crystal & symmetry & case & theory & remark & density of states within about 0.4 eV of the Fermi level [states/eV per atom] \\
\hline
Sn$_{4}$Ge$_{5}$Si$_{5}$ & #1 & - & DFT (PBEsol) & - & 0.051 \\
NaCl-type ThN & - & - & AM05 & - & 0.464 \\
CdI2-type PdTe$_{2}$ & - & Cl-for-Te substitution, (0001)-oriented, in-plane biaxial strain of +0.8%, 1 of 18 sites doped & DFT (PBEsol) & - & 0.453 \\
ordered Hf$_{0.5}$Ti$_{0.5}$ & #8 & neutral vacant Ti site (site 1 of 3), cell size N$_{atoms}$ = 36 & DFT (PBEsol) & - & 1.219 \\
Pt & Fm-3m & neutral H interstitial, 27-atom cell & WC & - & 1.471 \\
Ca$_{2}$CuO$_{2}$Br$_{2}$ & - & nanosheet & PBE+D4 & doubtful & 0.113 \\
PbSi$_{5}$Ge$_{6}$ & #156 & Sb-for-Ge substitution (site 2 of 6), 1/18 substitution & AM05 & doubtful & 0.214 \\
Nb$_{3}$Cr$_{3}$Ga$_{2}$ & #155 & - & DFT (PBEsol) & doubtful & 1.051 \\
Zr$_{2}$TiMoSi$_{4}$ & #6 & - & DFT (PBE) & - & 0.568 \\
NiAl2 & I4/mmm & Ge substituting for Al, 1 in 18 & DFT (PBEsol) & - & 0.292 \\
ordered Hf$_{0.875}$Zr$_{0.125}$N & #187 & - & revPBE & - & 0.238 \\
MgSc & #166 & neutral vacant Mg site, cell size N$_{atoms}$ = 32 & DFT (PBE) & - & 1.164 \\